Calculated properties

When Te on Zn's site in Cd3ZnTe4 in I-42m is calculated with DD-RSH-CAM (remark: further charges may be stable), the E(2+/+) - E_VBM is 0.35 eV, the E_CBM - E(2+/+) is 1.77 eV, the E(+/0) - E_VBM is 0.64 eV, the E_CBM - E(+/0) is 1.48 eV, the E(0/2−) - E_VBM is 1.58 eV and the E_CBM - E(0/2−) is 0.54 eV.
When interstitial Cu (Cuᵢ) diffusion in scandium oxide Sc₂O₃ (bixbyite, singly positive) is calculated with RPA+ on r²SCAN's orbitals (remark: this method missed its lab check), the migration energy barrier for 3D percolation is 0.17 eV.
We ran r²SCAN with HSE06 band edges on Br_S in rubidium platinum sulfide RbPt₂S₃ in R3̄m and found that its ZPL position for hole capture by a center of charge 0 is 1.23 eV, its relaxation energy for hole capture in charge state 0 is 0.47 eV, its mean phonon energy of the q → q + 1 hole-capture transition with q = 0 is 23 meV, its lower bound on the Huang–Rhys factor S for hole capture in charge state 0 is 20.3, its classical hole capture barrier (q = 0) is 0.30 eV and its PL band maximum ħω_max for radiative capture of a VBM hole in charge state 0 is 0.75 eV.
When the (311) facet of barium bismuth scandium oxide Ba₂BiScO₆ in Fm3̄m (top layer a half layer of Bi, then BaO₃) is calculated with DFT-r2SCAN, the energy of occupied surface states above the valence band maximum is 0.97 eV and the direction-averaged surface stress (tensile positive) is 0.1 N/m.
When Fe_Nb in niobium molybdenum oxide Nb₂MoO₈ in P1 (Wyck. 1a, frac. coords. 0.37 0.13 0.26) is calculated with DD-RSH-CAM, the E(−/2−) - E_VBM is 2.02 eV and the E_CBM - E(−/2−) is 2.34 eV.
When Zn_Ba in BaZn₂(AsO₄)₂ in P2₁/c is calculated with r²SCAN with HSE06 band edges, the number of unpaired spins in charge state +1 is 1, the number of unpaired spins in charge state 0 is 0.00 and the number of unpaired spins in charge state -1 is 1.
We ran DFT-HSE06 on Ti vacancy in Ti2SnO6 in P-31m (remark: further charges may be stable) and found that its E(+/0) - E_VBM is 1.51 eV, its E_CBM - E(+/0) is 1.97 eV, its E(0/2−) - E_VBM is 1.52 eV, its E_CBM - E(0/2−) is 1.95 eV, its E(2−/4−) - E_VBM is 1.75 eV and its E_CBM - E(2−/4−) is 1.72 eV.
We ran r²SCAN with HSE06 band edges on Pr_Y in yttrium gallium sulfide Y₃GaS₆ in Cmc2₁ (lattice site 4a (0 0.1 0), growth environment most favourable for its incorporation) and found that its ΔH_f (E_F = E_VBM + E_g/2) is 0.13 eV.
We ran DFT-HSE06 on Liᵢ-C_O in monoclinic HfO₂ in P2₁/c (remark: the host may rearrange around C_O–Li_i(+7); C_O–Li_i(+7) may not be converged) and found that its metastable E(7+/6+) - E_VBM is 2.61 eV and its metastable E_CBM - E(7+/6+) is 3.08 eV.
We ran DFT-r2SCAN on a B2 CoAl(100) slab in Pm3̄m (top layer Al, then Co) and found that its vacuum work function is 3.93 eV.
We ran r²SCAN+rVV10 with HSE06 band edges on Cr on In's site in InAsS4 in I-4 (remark: further charges may be stable) and found that its number of unpaired spins in charge state +2 is 1, its number of unpaired spins in charge state +1 is 2, its number of unpaired spins in charge state 0 is 3, its number of unpaired spins in charge state -1 is 4 and its number of unpaired spins in charge state -3 is 0.00.
We ran r²SCAN with HSE06 band edges on v_Bi in Bi₆HfO₈(PO₄)₂ in C2 (4c site (0.18, 0.56, 0.02), most favorable growth conditions for this defect) and found that its defect formation energy at the valence band maximum (q = +3) is 0.92 eV, its defect formation energy at the valence band maximum (q = +2) is 1.60 eV and its defect formation energy at the valence band maximum (q = -3) is 7.81 eV.
When B_Si in BeAl₂SiN₄ in I4̄2m is calculated with r²SCAN with HSE06 band edges, the E(2+/0) - E_VBM is 0.88 eV, the E_CBM - E(2+/0) is 3.81 eV, the E(0/−) - E_VBM is 1.77 eV and the E_CBM - E(0/−) is 2.92 eV.
When a substitutionally disordered alloy of ZnₓMg₁₋ₓGeO₃ (x = 0.75) in R3̄ is calculated with DFT-r2SCAN, the atomic volume is 9.8 Å³ per atom.
We ran DFT-r2SCAN on the (112̄0) facet of nowackiite (Cu₆Zn₃As₄S₁₂) (top layer As, then S and ZnS, from the bulk band edges) and found that its electron affinity χ is 4.12 eV.
When Al_Mg in magnesium zinc sulfide Mg₃ZnS₄ in P4̄3m is calculated with DD-RSH-CAM (remark: further charges may be stable), the E(+/−) - E_VBM is 4.83 eV and the E_CBM - E(+/−) is 0.28 eV.
We ran DFT-r2SCAN on the (111) facet of barium tin oxide BaSn₂O₃ in C2/c (top layer Sn, then Ba) and found that its direction-averaged surface stress (tensile positive) is 0.4 N/m.
When a neutral W vacancy in W7MoSe16 in P-6m2 (site 1a at 0 0 0, W-rich) is calculated with r²SCAN+rVV10, the E_form is 5.42 eV.
When an InGeTe₂(101̄1) slab in R3̄m (top layer Te, then Ge) is calculated with r²SCAN+rVV10, the vacuum work function is 4.92 eV.
When the (010) facet of indium sulfide InS in Pnnm (top layer S, then In, from the bulk band edges) is calculated with DFT-HSE06, the electron affinity χ is 4.89 eV.
When Zn_Mg in α-MgSO₄ is calculated with DD-RSH-CAM, the E(0/2−) - E_VBM is 9.14 eV and the E_CBM - E(0/2−) is 1.56 eV.
We ran DD-RSH-CAM on F on O's site in Mg2(BO3)F in Pnma (site 4c at 0.03 0.25 0.86) and found that its E(+/−) - E_VBM is 6.79 eV and its E_CBM - E(+/−) is 2.48 eV.
We ran r²SCAN+rVV10 on a ZnInGaTeSe₃(001) slab in P1 (top layer a half layer of Ga, then Te, from the bulk band edges) and found that its electron affinity χ is 4.04 eV.
When Hᵢ in CaGeO₃ garnet (defect formation energy minimized over growth conditions) is calculated with r²SCAN with HSE06 band edges, the ΔH_f (E_F = E_VBM + E_g/2) is -0.11 eV.
When interstitial H in Cd2ZnSe2S in Cmc21 is calculated with r²SCAN+rVV10 with HSE06 band edges, the E(+/−) - E_VBM is 1.62 eV and the E_CBM - E(+/−) is 0.41 eV.
When the (101̄0) facet of K-Hg compound K₂Hg₇ in P3̄m1 (top layer a half layer of Hg, then 2 Hg) is calculated with DFT-r2SCAN, the outward displacement of the outermost Hg atoms relative to the slab centre is -0.18 Å.
We ran r²SCAN+U on the (01-11) surface of Cu2GaCrO4 in P-3m1 (ending in half a plane of O over half a plane of CuO, half a plane of Ga, half a plane of CuO, half a plane of O and Cr) and found that its site-projected magnetic moment of the outermost Cr atoms is 2.24 μB.
When Hᵢ in pyrite-type MgSe₂ is calculated with DFT-HSE06, the E(+/−) - E_VBM is 1.12 eV and the E_CBM - E(+/−) is 1.52 eV.
We ran DFT-r2SCAN on Sn_Ga-C_Ga in wurtzite GaN and found that its E(2+/0) - E_VBM is 1.58 eV.
We ran r²SCAN+U on the (111) surface of Sr2CoTaO6 in Fm-3m (ending in half a plane of Co over SrO3, from the bulk band edges) and found that its electron affinity χ is 2.58 eV.
We ran r²SCAN with HSE06 band edges on v_Cd in CdGaAsS in R3m (remark: further charges may be stable) and found that its E(−/2−) - E_VBM is 0.86 eV and its E_CBM - E(−/2−) is 0.53 eV.
When Se_Cd in Cd₄SeS₃ in Pmn2₁ (4b site (0.24, 0.66, 0.98)) is calculated with r²SCAN+rVV10 with HSE06 band edges (remark: further charges may be stable), the E(2+/+) - E_VBM is 0.30 eV, the E_CBM - E(2+/+) is 1.75 eV, the E(+/0) - E_VBM is 0.68 eV, the E_CBM - E(+/0) is 1.37 eV, the E(0/2−) - E_VBM is 1.81 eV and the E_CBM - E(0/2−) is 0.23 eV.